hydroxylated (1̄11) surface of monoclinic HfO₂ with 2.3 terminal and 2.3 bridging OH groups per nm², surface Hf atom (bonded to 6 O, and to O of the adsorbate; 1.8 Å below the adsorbate-free surface's top heavy atom) beside intact adsorbed BuPO3H2, 0.76 nm⁻² coverage by r²SCAN ΔSCF on r²SCAN+rVV10 geometries (remark: its lab check passed, but had no case like this; its calibration, in a metal, may not carry over; at best metastable, as a reacted form is lower; less sure for a transition metal in a compound) -> E_B(Hf 4f7/2) (adsorbate-free surface E_vac = 0, calibrated to one experimental line) 21.45 eV